r²SCAN predicts that a Zn atom (neighbours O at 1.88, 1.88 and 1.97 Å; nearest metal Zn at 2.84 Å; 2.76 Å from the defect) at an O vacancy (charge +2; the missing O was bonded to 1 In and 3 Zn; nearest metals In at 2.1 Å, Zn at 2.3 Å, Zn at 2.5 Å, Zn at 2.8 Å and Ga at 3.4 Å) in amorphous indium gallium zinc oxide with an atomic ratio of In:Ga:Zn = 1:1:2 (remark: not checked against measurements; a learned potential made the glass; without the cell's charged background, about 0.2 eV higher per unit of positive charge; with the core hole its sign may differ) has an initial-state chemical shift of the Zn 1s binding energy from its mean in the defect-free film of 0.77 eV and an initial-state Zn 1s core-level binding energy shift relative to the same atom in the defect-free structure of 0.99 eV.
r²SCAN predicts that a Zn atom (bonded to 4 O; 3.33 Å from the defect) at interstitial H (charge -1; as a hydroxyl; nearest metals In at 2.6 Å, In at 2.6 Å, Zn at 2.7 Å, Zn at 2.8 Å and Zn at 3.0 Å) in amorphous indium gallium zinc oxide with an atomic ratio of In:Ga:Zn = 2:1:2 (remark: not checked against measurements; a learned potential made the glass; it may ionize in a larger cell; metals trap two of the electrons, and in HSE06 such forms are almost never as stable as charge +1; includes a lasting rearrangement of the glass; without the cell's charged background, about 0.2 eV higher per unit of positive charge; with the core hole its sign may differ) has an initial-state chemical shift of the Zn 1s binding energy from its mean in the defect-free film of 0.12 eV and an initial-state Zn 1s core-level binding energy shift relative to the same atom in the defect-free structure of 0.05 eV.
r²SCAN predicts that a Zn atom (bonded to 5 O; 3.69 Å from the defect) at an O vacancy holding two H (charge +2; as one H on metal and a hydroxyl; the missing O was bonded to 3 In and 1 Zn; nearest metals In at 2.0 Å, In at 2.3 Å, In at 2.4 Å, Zn at 2.4 Å and Zn at 3.0 Å) in amorphous InGaZnO4 (remark: not checked against measurements; a learned potential made the glass; without the cell's charged background, about 0.2 eV higher per unit of positive charge; with the core hole its sign may differ) has an initial-state chemical shift of the Zn 1s binding energy from its mean in the defect-free film of 0.35 eV and an initial-state Zn 1s core-level binding energy shift relative to the same atom in the defect-free structure of 0.19 eV.
r²SCAN predicts that a Zn atom (bonded to 4 O; 2.52 Å from the defect) at interstitial H (charge +1; as a hydroxyl; nearest metals Zn at 2.5 Å, In at 2.6 Å, In at 2.9 Å, In at 3.1 Å and Ga at 3.2 Å) in amorphous In-Ga-Zn oxide (In:Ga:Zn = 4:2:3) (remark: not checked against measurements; a learned potential made the glass; without the cell's charged background, about 0.2 eV higher per unit of positive charge; with the core hole its sign may differ) has an initial-state chemical shift of the Zn 1s binding energy from its mean in the defect-free film of 0.69 eV and an initial-state Zn 1s core-level binding energy shift relative to the same atom in the defect-free structure of 0.17 eV.
r²SCAN gives a Zn atom (bonded to 4 O; to 5 O without the defect; 2.06 Å from the defect) at an O vacancy (charge 0; the missing O was bonded to 4 Zn; nearest metals Zn at 1.7 Å, Zn at 1.9 Å, Zn at 2.1 Å, Zn at 2.8 Å and Zn at 2.9 Å) in amorphous ternary oxide containing indium and zinc in a mole ratio of 1 to 5 (remark: not checked against measurements; a learned potential made the glass; it may ionize in a larger cell; with the core hole its sign may differ) an initial-state chemical shift of the Zn 1s binding energy from its mean in the defect-free film of 0.44 eV and an initial-state Zn 1s core-level binding energy shift relative to the same atom in the defect-free structure of 0.64 eV.
r²SCAN predicts that a Zn atom (bonded to 4 O; 3.70 Å from the defect) at interstitial H (charge -1; as a hydroxyl; nearest metals Zn at 2.4 Å, Zn at 2.5 Å, Zn at 2.6 Å, Ga at 2.6 Å and Zn at 3.0 Å) in amorphous indium gallium zinc oxide with an atomic ratio of In:Ga:Zn = 1:3:6 (remark: not checked against measurements; a learned potential made the glass; metals trap two of the electrons, and in HSE06 such forms are almost never as stable as charge +1; includes a lasting rearrangement of the glass; without the cell's charged background, about 0.2 eV higher per unit of positive charge; with the core hole its sign may differ) has an initial-state chemical shift of the Zn 1s binding energy from its mean in the defect-free film of -0.26 eV and an initial-state Zn 1s core-level binding energy shift relative to the same atom in the defect-free structure of -0.16 eV.
r²SCAN predicts that a Zn atom (bonded to 2 O and 1 H; to 4 O without the defect; 1.48 Å from the defect) at an O vacancy holding one H (charge -1; as H on metal; the missing O was bonded to 1 In and 3 Zn; nearest metals Zn at 1.5 Å, Zn at 1.8 Å, In at 2.0 Å, Zn at 2.5 Å and Zn at 3.1 Å) in amorphous ternary oxide containing indium and zinc in a mole ratio of 1 to 3 (remark: not checked against measurements; a learned potential made the glass; it may ionize in a larger cell; metals trap two of the electrons, and in HSE06 such forms are almost never as stable as charge +1; without the cell's charged background, about 0.2 eV higher per unit of positive charge; with the core hole its sign may differ) has an initial-state chemical shift of the Zn 1s binding energy from its mean in the defect-free film of 1.16 eV and an initial-state Zn 1s core-level binding energy shift relative to the same atom in the defect-free structure of 0.82 eV.
r²SCAN predicts that a Zn atom (bonded to 4 O; 3.19 Å from the defect) at an O vacancy (charge +2; the missing O was bonded to 1 In and 2 Ga; nearest metals In at 2.1 Å, Ga at 2.6 Å, Ga at 2.7 Å, Zn at 3.2 Å and In at 3.3 Å) in amorphous indium gallium zinc oxide with an atomic ratio of In:Ga:Zn = 2:1:1 (remark: not checked against measurements; a learned potential made the glass; without the cell's charged background, about 0.2 eV higher per unit of positive charge; with the core hole its sign may differ) has an initial-state chemical shift of the Zn 1s binding energy from its mean in the defect-free film of 0.23 eV and an initial-state Zn 1s core-level binding energy shift relative to the same atom in the defect-free structure of 0.04 eV.
r²SCAN gives a Zn atom (bonded to 4 O; 3.54 Å from the defect) at interstitial H (charge -1; as a hydroxyl; nearest metals Ga at 2.4 Å, Zn at 2.6 Å, In at 2.8 Å, In at 2.9 Å and Ga at 3.2 Å) in amorphous indium gallium zinc oxide with an atomic ratio of In:Ga:Zn = 1:4:1 (remark: not checked against measurements; a learned potential made the glass; metals trap two of the electrons, and in HSE06 such forms are almost never as stable as charge +1; without the cell's charged background, about 0.2 eV higher per unit of positive charge; with the core hole its sign may differ) an initial-state chemical shift of the Zn 1s binding energy from its mean in the defect-free film of -0.18 eV and an initial-state Zn 1s core-level binding energy shift relative to the same atom in the defect-free structure of -0.09 eV.
r²SCAN gives a Zn atom (bonded to 4 O and 1 H; to 5 O without the defect; 1.79 Å from the defect) at an O vacancy holding one H (charge +1; as H on metal; the missing O was bonded to 4 Zn; nearest metals Zn at 1.9 Å, Zn at 2.1 Å, Zn at 2.4 Å, Zn at 2.8 Å and Zn at 2.9 Å) in amorphous indium gallium zinc oxide with an atomic ratio of In:Ga:Zn = 1:1:4 (remark: not checked against measurements; a learned potential made the glass; without the cell's charged background, about 0.2 eV higher per unit of positive charge; with the core hole its sign may differ) an initial-state chemical shift of the Zn 1s binding energy from its mean in the defect-free film of 0.52 eV and an initial-state Zn 1s core-level binding energy shift relative to the same atom in the defect-free structure of 0.50 eV.
r²SCAN gives a Zn atom (bonded to 4 O; 2.55 Å from the defect) at interstitial H (charge -1; as a hydroxyl; nearest metals Ga at 2.4 Å, Zn at 2.5 Å, In at 3.1 Å, Ga at 3.4 Å and Zn at 3.7 Å) in amorphous indium gallium zinc oxide with an atomic ratio of In:Ga:Zn = 1:3:2 (remark: not checked against measurements; a learned potential made the glass; it may ionize in a larger cell; metals trap two of the electrons, and in HSE06 such forms are almost never as stable as charge +1; without the cell's charged background, about 0.2 eV higher per unit of positive charge; with the core hole its sign may differ) an initial-state chemical shift of the Zn 1s binding energy from its mean in the defect-free film of 0.28 eV and an initial-state Zn 1s core-level binding energy shift relative to the same atom in the defect-free structure of 0.46 eV.
r²SCAN gives a Zn atom (bonded to 4 O; 3.45 Å from the defect) at interstitial H (charge -1; as H on metal; nearest metals Zn at 1.7 Å, In at 1.7 Å, Zn at 2.5 Å, In at 3.1 Å and In at 3.3 Å) in amorphous indium gallium zinc oxide with an atomic ratio of In:Ga:Zn = 5:1:3 (remark: not checked against measurements; a learned potential made the glass; usually not the lowest form at this charge; without the cell's charged background, about 0.2 eV higher per unit of positive charge; with the core hole its sign may differ) an initial-state chemical shift of the Zn 1s binding energy from its mean in the defect-free film of -0.06 eV and an initial-state Zn 1s core-level binding energy shift relative to the same atom in the defect-free structure of -0.04 eV.
r²SCAN gives a Zn atom (bonded to 3 O; to 4 O without the defect; 3.19 Å from the defect) at an O vacancy (charge +2; the missing O was bonded to 1 In, 1 Ga and 1 Zn; nearest metals Zn at 2.4 Å, Ga at 2.7 Å, In at 2.8 Å, Zn at 3.2 Å and Zn at 3.3 Å) in amorphous In-Ga-Zn oxide (In:Ga:Zn = 5:1:6) (remark: not checked against measurements; a learned potential made the glass; without the cell's charged background, about 0.2 eV higher per unit of positive charge; with the core hole its sign may differ) an initial-state chemical shift of the Zn 1s binding energy from its mean in the defect-free film of 0.61 eV and an initial-state Zn 1s core-level binding energy shift relative to the same atom in the defect-free structure of 0.18 eV.
r²SCAN predicts that a Zn atom (bonded to 5 O; 2.94 Å from the defect) at an O vacancy (charge +2; the missing O was bonded to 2 In, 1 Ga and 1 Zn; nearest metals In at 2.4 Å, In at 2.5 Å, Zn at 2.6 Å, Ga at 2.8 Å and Zn at 2.9 Å) in amorphous indium gallium zinc oxide with an atomic ratio of In:Ga:Zn = 2:1:3 (remark: not checked against measurements; a learned potential made the glass; without the cell's charged background, about 0.2 eV higher per unit of positive charge; with the core hole its sign may differ) has an initial-state chemical shift of the Zn 1s binding energy from its mean in the defect-free film of -0.21 eV and an initial-state Zn 1s core-level binding energy shift relative to the same atom in the defect-free structure of 0.08 eV.
r²SCAN gives a Zn atom (bonded to 5 O; 3.91 Å from the defect) at an O vacancy holding one H (charge -1; as H on metal; the missing O was bonded to 2 Ga and 2 Zn; nearest metals Ga at 1.5 Å, Ga at 1.6 Å, Zn at 1.9 Å, Zn at 2.4 Å and Zn at 2.9 Å) in amorphous ternary oxide containing gallium and zinc in a mole ratio of 1 to 1 (remark: not checked against measurements; a learned potential made the glass; metals trap two of the electrons, and in HSE06 such forms are almost never as stable as charge +1; without the cell's charged background, about 0.2 eV higher per unit of positive charge; with the core hole its sign may differ) an initial-state chemical shift of the Zn 1s binding energy from its mean in the defect-free film of -0.17 eV and an initial-state Zn 1s core-level binding energy shift relative to the same atom in the defect-free structure of -0.12 eV.
r²SCAN predicts that a Zn atom (bonded to 4 O; 3.20 Å from the defect) at an O vacancy holding one H (charge +1; as H on metal; the missing O was bonded to 2 Ga and 2 Zn; nearest metals Ga at 1.8 Å, Zn at 2.1 Å, Ga at 2.4 Å, Zn at 2.6 Å and Ga at 3.4 Å) in amorphous ternary oxide containing gallium and zinc in a mole ratio of 2 to 1 (remark: not checked against measurements; a learned potential made the glass; without the cell's charged background, about 0.2 eV higher per unit of positive charge; with the core hole its sign may differ) has an initial-state chemical shift of the Zn 1s binding energy from its mean in the defect-free film of -0.36 eV and an initial-state Zn 1s core-level binding energy shift relative to the same atom in the defect-free structure of 0.07 eV.